Computed values

PBEsol predicts that Zr₂Ni₄ZnAl (space group P3̄m1) has a lowest zone-centre optic mode frequency (negative when imaginary) of 109.8 cm⁻¹. HSE06 gives the (001) surface of Mn2CuAs2O8 (space group P-1) (18.5 Å film) an E_vac − E_VBM of 6.92 eV. HSEsol gives a (111) slab of Cs₂BiF₆ (space group Fm3̄m) (5.4 Å thick film) (remark: doubtful: it includes the strain energy of another functional's geometry) a surface energy σ of 0.06 J/m2. WC predicts that a (110) slab of TiVO₄ (space group Pmma) (5.3 Å thick film) has a total magnetic moment per atom of 0.15 Bohr magnetons per atom. PBEsol gives a neutral interstitial C atom in Nb₂MoSi₂ (space group P4/mbm) (30 atoms/cell) an average DOS within approximately ±0.4 eV of the Fermi level of 0.662 states/eV per atom. LDA predicts that Sn substituting for Bi (site 2 of 2) in Bi2SbSe3 (space group P-3m1) (1 in 12) (remark: doubtful: it includes the strain energy of another functional's geometry) has a substitution energy E_sub of -0.12 eV. r2SCAN predicts that Y₂O₃ (space group C2/m) has an elastic modulus C33 of 183.3 GPa, an elastic modulus C44 of 88.03 GPa, a ν (Hill average) of 0.347, a longitudinal sound speed in the polycrystalline material of 6.308 km s⁻¹, a polycrystalline shear wave velocity of 3.055 km s⁻¹ and a Debye temperature from elastic wave velocities of 429.0 K. Experimentally, Y2O3 (Ia-3) has a Poisson's ratio of 0.295 (293 K) and a Debye temperature of 460 K (approximate). Experimentally, Y2O3 (cubic, Ia-3) has a longitudinal speed of sound of 6.66 km/s (polycrystal, 298 K, resonance) and a transverse speed of sound of 3.609 km/s (polycrystal, 298 K, resonance). PBEsol predicts that neutral Zr on the Co site in Zr₃Co₂Au (space group P4/mmm) (24 atoms/cell) has a mean radial displacement of the defect's first coordination shell (positive outward) of 0.055 Å and a maximum atomic displacement in the host lattice of 0.134 Å. r2SCAN+D3(BJ) gives Bi substituting for Mo in WMoS2Te2 (space group P21/m) (1 in 4) a mean dopant–neighbour distance over the 3 closest atoms of 2.735 Å and a lattice volume change on a per-atom basis of 3.967 %. PBEsol gives Fe₆Co₂PdPtNi₂ (space group Cm) an average DOS within approximately ±0.4 eV of the Fermi level of 1.073 states/eV per atom, a spin polarization around the Fermi energy of -29.19 %, a maximum local spin moment of 2.700 Bohr magnetons and a mixing energy relative to Fe₃CoPtNi and Fe₃CoPdNi in the Amm2 structure of -2.269 meV per atom. OFR2 predicts that ordered VMo₀.₅W₀.₅Pd₄ (space group I4/mmm) has an average DOS within approximately ±0.4 eV of the Fermi level of 0.874 states/eV per atom. HSE06 gives a (101̄1) slab of Au (space group Fm3̄m) (12.1 Å thick film) a calculated energy band gap of 0.00 eV. In experiments on bulk Au (Fm-3m), the band gap is 0 eV (a metal, no gap). MACE-MPA-0 (machine-learned potential) predicts that Ag₃Cd₂BiO₆ (space group C2/m) has a lowest zone-centre optic mode frequency (negative when imaginary) of 33.19 cm⁻¹. PBEsol gives a vanadium atom occupying a Mo lattice site (site 3 of 3) in HfMoN₂ (space group P312) (1 out of 9) an average DOS within approximately ±0.4 eV of the Fermi level of 0.327 states/eV per atom. r2SCAN gives Ca₂CoCuO₄ (space group Cmmm) (remark: doubtful) a cell volume per atom of 11.9 Å³/atom. optB88-vdW gives CuSiO₃ (space group Pmma) (remark: not the ground state) a maximum local spin moment of 0.640 Bohr magnetons. r2SCAN-L predicts that a two-dimensional crystal of In₃Se₄ (space group R3̄m) (2L) has an average DOS within approximately ±0.2 eV of the Fermi level of 0.171 states/eV per atom. r2SCAN predicts that a (101̄0) slab of TaAgS₂ (space group P6₃/mmc) (14.2 Å thick film) has a work function Φ of 4.40 eV. optB86b-vdW predicts that a neutral Rh-on-Pd antisite in RhPdCuAl (space group F-43m) (32-atom cell, from the pure elements) (remark: doubtful: it includes the strain energy of another functional's geometry) has an E_form of 0.35 eV. PBEsol+DMFT gives a Be atom occupying a Fe lattice site (next to 4 Fe and 4 Ge) in Fe₃Ge (space group Fm3̄m) (1 out of 24) a maximum PM-phase persistent d-shell moment of 2.392 Bohr magnetons and a maximum short-time (τ = 0) d-shell moment of 2.635 Bohr magnetons. PBEsol predicts that a Zr atom occupying a Bi lattice site in mullite-type Bi₂Al₄O₉ (1 out of 4) (remark: doubtful: the cell isn't fully relaxed) has a net spin magnetic moment per cell of 0.582 Bohr magnetons and a maximum local spin moment of 0.108 Bohr magnetons. MACE-MPA-0 (machine-learned potential) predicts that ordered Sr₀.₅Ca₀.₅Co₂B₂ (space group F222) has a formation enthalpy of -0.26 eV/atom. AM05+SOC gives an In atom occupying an Al lattice site in AuCu3-type UAl₃ (1 out of 24) (remark: not the ground state) an average DOS within approximately ±0.4 eV of the Fermi level of 1.542 states/eV per atom, a net spin magnetic moment per cell of 14.53 Bohr magnetons, a maximum local spin moment of 1.532 Bohr magnetons and a largest magnitude of the atomic orbital moment μ_L of 1.706 Bohr magnetons. MS-PBEl predicts that the (100) surface of KNa4I5 (space group I4/mmm) (9.3 Å film) (remark: doubtful: it includes the strain energy of another functional's geometry) has a surface energy σ of 0.12 J/m2.